Calculations on the reaction OH(surface) + HCl(g) → Cl(surface) + H2O(g) on AlN(10-10), with one OH on each top Al and one H on each top N, after replacing 1.1 OH per nm² by Cl (0.93 nm² cell) with HSE06//r2SCAN+rVV10 (remark: not checked against measurements; the starting surface has a lower form) yield a mean energy change of the reaction on going from zero to this coverage of -0.18 eV.
Calculations on the gas-phase dissociative ionization e⁻ + AlH(OEt) → AlH⁺ + OEt + 2 e⁻ with ωB97M-V//ωB97X-D3(BJ) (remark: not checked against measurements; a structure keeps a stray imaginary mode) yield a minimum energy thermochemically required for the reaction at 0 K of 11.41 eV.
With r2SCAN+rVV10, we obtain for one Cr atom on free-standing monolayer 1H-MoS2 with Nb in place of one Mo (where it lands, in a periodic sheet of 81 atoms) a highest occupied level relative to vacuum on the atom side of -5.23 eV and a lowest unoccupied eigenvalue aligned to the electrostatic vacuum potential on the atom's side of -3.96 eV.
With vdW-DF2, we obtain for OH adsorbed at the bare (100) facet of TiN (coverage 0.86 per nm², intact) a shortest O_ads–Ti_surf bond distance of 1.89 Å.
Calculations on the O_{i} defect in ZrAl in Cmcm with LAK + defect scattering theory (remark: not checked against measurements) yield a direction-averaged residual resistivity per atomic percent in the dilute limit of 18.6 μΩ cm per at.%.
With LAK on r2SCAN geometries, we obtain for an In atom (neighbours O at 2.05, 2.08, 2.08, 2.25 and 2.41 Å; nearest metal Zn at 2.85 Å; 5.02 Å from the defect) at an O vacancy holding one H (charge 0; as H on metal; the missing O was bonded to 2 In, 1 Ga and 1 Zn; nearest metals Zn at 1.9 Å, Ga at 2.0 Å, In at 2.1 Å, In at 2.2 Å and Ga at 3.7 Å) in amorphous indium gallium zinc oxide with an atomic ratio of In:Ga:Zn = 3:1:2 (remark: not checked against measurements; a learned potential made the glass; it may ionize in a larger cell; the isotropic part lacks core polarization; this form is never the stable one in HSE06) a ¹¹⁵In isotropic hyperfine coupling constant of 92.0 MHz, an A_min(¹¹⁵In) (hyperfine principal value of smallest magnitude) of 91.0 MHz, an A_mid(¹¹⁵In) (hyperfine principal value of intermediate magnitude) of 91.0 MHz and a ¹¹⁵In A-tensor principal value (largest by absolute value) of 93.0 MHz.
With r2SCAN, we obtain for the 36 Ga atoms in amorphous indium gallium zinc oxide with an atomic ratio of In:Ga:Zn = 1:3:2 (defect-free, quenched sample 5) (remark: not checked against measurements; a learned potential made the glass) a standard deviation of per-atom Ga 1s binding-energy shifts in the initial-state approximation of 0.29 eV, a minimum initial-state ΔBE(Ga 1s) referenced to the average BE of -0.78 eV and a max. initial-state Ga 1s BE shift (vs. the mean of these Ga atoms) of 0.58 eV.
With r2SCAN, we obtain for interstitial indium (In_{i}) diffusion in cuprite (copper(I) oxide) (path: the lowest for long-range travel, charge +1) (remark: a rival form or path lies close; not checked against measurements) an activation volume for migration (positive when the barrier increases with pressure) of -9.4 Å³, a rate of change of the diffusion barrier with equibiaxial tensile strain in the (001) plane, lowest value over orientations of -53 meV/%, a strain derivative of the migration barrier for biaxial strain in the (001) plane (tensile positive), maximum over orientations of 60 meV/%, a lower limit over orientations of the slope of hopping barrier versus tensile strain, uniaxial loading along [110] of -65 meV/% and a largest (most positive) strain coefficient of the migration energy among orientations, under uniaxial tension along [110] of 43 meV/%.